formula & functional & remark & relative energy of substitutional Bi, referenced to the most stable Bi state there [eV] & ΔE(Bi_Rh–V_Rh) vs. the lowest-energy Bi configuration there [eV] \\
\hline
Bi diffusion in bulk Rh & r²SCAN & this method missed its lab check & 0.00 & 1.20 \\